TaNb3As4Se4 [C2] was studied in DFT-r2SCAN, where its shortest Nb–neighbor distance in the first coordination shell equals 2.679 Å and its first-shell Nb bond distance (max.) equals 2.991 Å. Within DFT-PBEsol, cobalt digermanide [Cmce] (under biaxial strain of +4.5% in the (100) plane, other dimensions fixed) is found to have a DOS within ~0.4 eV of EF of 0.567 states/eV per atom, a strain energy of 52.87 meV atom⁻¹ and a mean in-plane normal stress in the tension-positive convention of 12.17 GPa. Within PBEsol+SOC, Fe3Al2Ge [P-3m1] is found to have a magnetic moment of 0.16 Bohr magnetons per atom. Within revTPSS, Ni3ZnO7 [R-3] is found to have a theoretical lowest direct band-gap energy E_dir of 1.083 eV. Cr8Ir [I4/mmm] (+3% strain applied along the [001] axis) was studied in MVS, where its DOS within ~0.2 eV of EF equals 1.016 states/eV per atom. Within DFT-PBEsol, RuCo4 [I4/m] is found to have a mean atomic volume of 10.7 Å³ per atom. BaAgIn6 [P4/mmm] was studied in BEEF-vdW, where its ΔEf equals -0.21 eV/atom. Within DFT-PBEsol, Sr2AsBr [R-3m] is found to have a theoretical lowest direct band-gap energy E_dir of 1.327 eV. Within DFT-r2SCAN, A15 Cr3Rh (ε_biax = -0.5% in the (001) plane) is found to have a theoretical VBM–CBM gap of 0.00 eV. Measurements on unstrained Cr3Rh (A15, Pm-3n) find a band gap of 0 eV (a metal, no gap). NiSi2 [C2/m] was studied in DFT-r2SCAN, where its DOS within ~0.2 eV of EF equals 0.277 states/eV per atom. Within MACE-MPA-0 (machine-learned potential), TiVO4 [Pmc21] is found to have a min. optical phonon freq. at Γ (imag. as negative) of -83.67 cm^-1. Within CHGNet 0.3.0 (machine-learned potential), CoIn2GeO6 [R3] is found to have a c44 of 24.11 GPa, a polycrystalline Poisson's ratio ν (Hill average) of 0.333, a polycrystalline longitudinal elastic wave velocity vl of 4.421 km/s, a S-wave velocity of the polycrystalline material of 2.215 km/s and a θD^el of 327.3 K. Ba2PtO2F2 [I4/mmm] (ε_biax = -2.4% in the (110) plane) was studied in DFT-r2SCAN, where its mean atomic volume equals 16.9 Å³ per atom. As2O2Se [I4/mmm] was studied in MS0, where its DOS within ~0.2 eV of EF equals 0.044 states/eV per atom. Na2OsRuF12 [C2] was studied in DFT-r2SCAN, where its maximum local spin moment equals 2.284 μ_B. Ni2Co3Ru5 [Amm2] (Amm2 ordering, 50% unlike pairs) was studied in MACE-MPA-0 (machine-learned potential), where its mean atomic volume equals 12.5 Å³ per atom.